Simulation summary

## monoclinic Ag₃AuTe₂ (Pc, No. 7)
r2SCAN+rVV10 results
density: 8.74 g/cm³
cohesive energy: 3.11 eV/atom
experimental value: Ag3AuTe2 (petzite, I4132): density 9.214 g/cm³ (X-ray)

## triclinic lithium manganese borate (P-1, No. 2)
r2SCAN+U results
calculated band gap: 3.55 eV

## NaClO4·H2O (C2/c)
r2SCAN+rVV10 results
formation energy: -0.82 eV per atom
experimental value: formation enthalpy -678 kJ/mol for NaClO4(H2O) (monoclinic, 298 K)

## orthorhombic CrNiRh (Cmcm, No. 63)
DFT (r2SCAN) results
largest atomic moment: 2.53 μB
magnetisation: 0.00 T
size of the spin polarisation at Fermi level: 0.0 %
lead of parallel spins over the best other order: -14 meV per magnetic atom